First-principles data

chemisorbed oxygen on Ru(0001) dosed at 200 K with 3 L of O2 was studied in kinetic Monte Carlo on PET-MAD (a learned potential), where its coverage of adsorbed oxygen equals 0.63 ML.